Computed values

Ga$_{3}$Al$_{3}$Cu$_{2}$Fe$_{4}$ (space group I4/mmm, No. 139) by DFT-PBEsol -> average DOS within approximately ±0.4 eV of the Fermi level 0.869 states/eV per atom, degree of spin polarisation around E$_{F}$ -2.61 %, highest spin moment of any atom 0.033 Bohr magnetons, mixing energy relative to Fe$_{2}$CuAl$_{3}$ and Fe$_{2}$CuGa$_{3}$ in the P4/mmm structure 2.848 meV/atom